Simulation summary

We ran PBEsol on HSE06 geometries on a Mg atom occupying a Sn lattice site (Mg_Sn) in rutile SnO2 (charge -1, spin 1/2, about Cs symmetry, nucleus: Sn with 6 O at 2.01 to 2.08 Å, 4.66 Å from the atom with the most spin) (remark: the isotropic part lacks core polarization) and found that its isotropic component of the tin-119 hyperfine tensor is 37.6 MHz and its A_dip(¹¹⁹Sn) (A∥ = A_iso + 2A_dip) is 0.47 MHz.